Computed values

Ba₃SiO (No. 221) by r²SCAN → bulk modulus B_0 43 GPa
V₃IrNi₃Si₅ (No. 160) by MACE-MPA-0 (machine-learned potential) → cell volume per atom 14 A^3/atom